Computed values

Task: estimate the PET-OMAD-S+D3(BJ) (machine-learned potential) result for C3H9IPb (space group P21/m).
Answer: V/N 12.0 Å³ per atom

Task: estimate the PET-OMat-S (machine-learned potential) result for TiWHf₂O₈ (space group C222).
Answer: V/N 13.5 Å³ per atom